First-principles data

Calculations on substitutional Ru on the Si site at the Si-terminated CoSi₂(111)/Ti(0001) coincidence interface (most stable site, one solute atom per 0.86 nm², matched at 7:12 surface cells, rotated by 10.9°, Ti strained by -2.2% and -2.2%) with r2SCAN (remark: an idealized interface, with no sites tried inside the Ti; the partner has distorted; a lower, rearranged form isn't counted; the host has moments that may be an artifact; the interface was relaxed in a higher electronic state) yield a shortest Ru-Ti distance from the solute of 2.37 Å, a shortest Ru-Co distance from the solute of 2.43 Å, a shortest Ru-Si distance from the solute of 2.75 Å, a Bader charge of the Ru solute of -1.25 e, a Hirshfeld magnetic moment of the Ru solute of 0.04 μB and a Voronoi volume of the Ru solute of 12.9 Å³.